HgBeS2 (I-42d) was studied in r2SCAN, of the electrons alone, at long wavelengths, where its refractive index anisotropy (Δn) equals 0.151 and its refractive index equals 2.584.
BiHoS3 (Pnma) was studied in HSE06 (remark: 4f levels left out), where its calculated E_gap equals 2.33 eV.
Within r²SCAN, the (114) Bi2CaZn surface (I4/mmm) is found to have a surface energy of 0.52 J/m2.
AuO4Ta (P-1) was studied in r2SCAN+U, where its magnetic moment per atom equals 0.00 μ_B/atom.
Within HSE06, on the structure from r2SCAN, of the electrons alone, at long wavelengths, Mg2O8Ti3 (P6_3mc) is found to have a birefringence Δn calculated with HSE06 of 0.386 and a n_HSE06 of 2.048.
Cl5NSc4 (C2/m) was studied in vdW-DF3-opt2, where its formation energy equals -2.11 eV/atom.
Cr2Si4O11 (P-1) (temperature: 300) was studied in Boltzmann equation in PET-OMat, on a structure that the potential relaxed and DFT didn't, where its mean lattice thermal conductivity κL at 300 K (BTE, machine learning potential) equals 2.61 W/m-K, its κph at 300 K along the most thermally conductive direction, from the BTE using a machine learning potential (MLP) equals 3.11 W/m-K, its lowest directional lattice thermal conductivity at 300 K from the Boltzmann transport equation with a machine-learning interatomic potential equals 2.15 W/m-K, its ratio of κL along the most conductive direction to that along the least conductive at 300 K (Boltzmann transport, ML interatomic potential) equals 1.45, its isotopically pure mean κL at 300 K (MLIP, BTE) equals 2.62 W/m-K and its phonon ⟨Γ/ω⟩ at 300 K (MLIP, BTE) equals 2.80 %.
BaBiZnF7 (P21/c) was studied in r2SCAN+rVV10, where its mass density equals 6.31 g/cm³, its energy relative to competing phases equals 36 meV per atom and its atomisation energy per atom equals 4.39 eV/atom.
Within r2SCAN with independent particles and HSE06's gap, B2CaHfO6 (R-3) (gap: HSE06, wavelength: 589, thickness: 500) is found to have a polarization anisotropy of the absorption onset of 0.15 eV, an α(589 nm) of 0.00 per μm, a maximum theoretical power conversion efficiency (PCE) of a solar absorber layer 500 nm thick of 0.0 %, an independent-particle electronic dielectric constant of 3.07 and an Abbe no. of 60.7.
CTi2Tl (P6_3/mmc) was studied in the Boltzmann equation for a metal (r2SCAN, scaled by Ziman's formula, with PBEsol's spin-orbit correction), where its r2SCAN Ziman electron-phonon resistivity at 77 K, SOC-corrected where applicable equals 1.35 μΩ-cm.
Within PBEsol, Ta5N6 (P63/mcm) is found to have a magnetic moment per atom of 0.00 μ_B/atom.
Within HSE06, CaN2Zr (R-3m) is found to have a calculated smallest direct gap of 2.13 eV, a calculated Eg^SOC of 1.38 eV, a mass density of 5.02 g/cm³ and an energy relative to competing phases of -152 meV per atom.
MgNaO4V (Cmcm) was studied in r2SCAN+U (remark: without LO-TO splitting), where its highest optical phonon frequency at Γ equals 942 cm^-1.
Within r2SCAN+rVV10, Ag2HgSe2SnTe2 (C2) is found to have a magnetic moment per atom of 0.00 μ_B/atom.
Within r²SCAN, CaGa2Ir2 (Fddd) is found to have a mass density of 9.70 g/cm³, an energy relative to competing phases of -31 meV per atom, an atomisation energy per atom of 5.06 eV/atom and a density of states at the Fermi energy of 0.07 per eV per atom.
Within HSE06, CeCsSe4Si (P2_12_12_1) is found to have a calculated smallest direct gap of 3.23 eV.